Simulation summary

Q: What does r2SCAN give for an In atom (bonded to 6 O; 2.64 Å from the defect) at interstitial H (charge +1; as a hydroxyl; nearest metals Zn at 2.5 Å, In at 2.6 Å, In at 2.6 Å, In at 3.3 Å and Zn at 3.4 Å) in amorphous 4:1:1 indium-gallium-zinc oxide (remark: such values missed their lab check, which had only other elements; a learned potential made the glass)?
A: The ¹¹⁵In C_Q is -235 MHz and the EFG asymmetry parameter η is 0.14.

Q: What does HSE06 on r²SCAN geometries give for an In atom (with a share of the trapped electrons; neighbours O at 2.03, 2.10 and 2.21 Å; nearest metal In at 2.71 Å; 3.85 Å from the defect) at interstitial H (charge -1; as a hydroxyl; nearest metals Zn at 2.4 Å, Zn at 2.7 Å, In at 2.7 Å, In at 2.9 Å and In at 2.9 Å) in amorphous 3:1:1 indium-gallium-zinc oxide (remark: such values missed their lab check, which had only other elements; a learned potential made the glass; metals trap two of the electrons, and in HSE06 such forms are almost never as stable as charge +1; includes a lasting rearrangement of the glass)?
A: The ¹¹⁵In C_Q is 293 MHz and the EFG asymmetry parameter η is 0.73.

Q: What does r²SCAN with semicore states give for an In atom (bonded to 5 O at 2.03 to 2.28 Å) in a-InGaO (In:Ga = 2:1) (defect-free, melt-quenched sample 4) (remark: such values missed their lab check, which had only other elements; a learned potential made the glass)?
A: The ¹¹⁵In C_Q is -217 MHz.

Task: estimate the r2SCAN result for an In atom (bonded to 5 O; to 6 O without the defect; 2.22 Å from the defect) at an O vacancy (charge 0; the missing O was bonded to 1 In and 3 Zn; nearest metals Zn at 1.7 Å, Zn at 1.8 Å, In at 2.2 Å, Zn at 2.7 Å and In at 3.0 Å) in a-InZnO (In:Zn = 1:2) (remark: such values missed their lab check, which had only other elements; a learned potential made the glass; it may ionize in a larger cell; includes a lasting rearrangement of the glass).
Answer: ¹¹⁵In C_Q -117 MHz and EFG asymmetry parameter η 0.36